Simulation summary

- interstitial H atom near the interface of a GeO2 layer on Ge(111), on the a-GeO2 side, 1.2 Å from interface 1, bonds to O: 1 at charge +1, 1 at charge -1: HISS (remark: one site in one model; a metastable level in HSE06; the H stays a proton, with its electrons on the stack's own atoms; the same calculation in HSE06 missed its lab check) E_t − E_v (+1/0), Ge 0.84 eV, E_t − E_v (0/-1), Ge 0.75 eV
- interstitial H near the interface of HfO2 on Ge(001), 3.8 Å into the amorphous HfO2 from interface 1, the upper (001) face of Ge against HfO2, bonded to 1 O at charge +1, bonded to 3 Hf at charge -1: TASK (remark: one site in one model; a metastable level in HSE06; includes a wider rearrangement of the stack; its rebonding leaves an atom further out short of a bond; the same calculation in HSE06 missed its lab check) E_t − E_v (0/-1), Ge 0.04 eV